First-principles data

Q: What does HSE06 give for the Si jump along O-Si⁴⁺-O around site 19 (Si-O-Si bond angles of 144° and 155°) in Si(001)/SiO2 interface model A strained by +0.7%?
A: The formation energy (reference: atom in c-Si) is 2.84 eV, the E_final − E_initial for the jump is 1.18 eV and the energy barrier for the hop is 1.96 eV.